Q: What does GGA-PBEsol give for Al7Mo6Ti15 in R-3?
A: The shear modulus is 48.7 GPa and the Young's modulus is 132 GPa.

Task: estimate the r²SCAN result for Mn7Ca6NaTe14 in R-3.
Answer: shear modulus 22 GPa and Young's modulus 57 GPa

Task: estimate the r²SCAN result for ZrNb3Mn6Si2 in P3m1.
Answer: shear modulus 106 GPa and Young's modulus 249 GPa

Task: estimate the r²SCAN result for AlBe2PN4 in Pnma.
Answer: shear modulus 151 GPa and Young's modulus 365 GPa

Q: What does r²SCAN give for chalcopyrite-type CuPN2?
A: The shear modulus is 108 GPa and the Young's modulus is 279 GPa.

Task: estimate the r²SCAN result for Ca7Cs3Cl2F15 in Cmmm.
Answer: shear modulus 24 GPa and Young's modulus 63 GPa

Q: What does r²SCAN give for Ir9Rh3Fe4 in Pm-3n?
A: The shear modulus is 156 GPa and the Young's modulus is 396 GPa.

Q: What does r²SCAN give for Mo2B2O9 in C2?
A: The shear modulus is 23 GPa and the Young's modulus is 55 GPa.